* OF2 (Aea2): r2SCAN+rVV10 volume per atom 13.8 Å^3/atom
* Nb6GaAl (Pm-3, No. 200): r2SCAN volume per atom 17.3 Å^3/atom
* TaVTc2 (Fm-3m, No. 225): r2SCAN volume per atom 14.8 Å^3/atom
* BaAl12O19 (P63mc): r2SCAN volume per atom 9.4 Å^3/atom
* KTa(BO3)2 (R-3c, No. 167), spin polarisation off: r2SCAN volume per atom 12.6 Å^3/atom
* Pd3BeZn2 (P4/mmm): PBEsol volume per atom 12.8 Å^3/atom
* CdIn2SiN4 (Pmn21): r2SCAN volume per atom 13.6 Å^3/atom
* CaGeN2 (P212121): r2SCAN+U volume per atom 13.0 Å^3/atom
* CaCdS2 (R-3m, No. 166): r2SCAN+rVV10 volume per atom 21.4 Å^3/atom
* Pd3SnO8 (P2/m): r2SCAN volume per atom 12.7 Å^3/atom
* Ta2Fe4GaAl (P4/mmm): PBEsol volume per atom 12.5 Å^3/atom
* Pt2TiO6 (P-31m, No. 162): r2SCAN+U volume per atom 10.6 Å^3/atom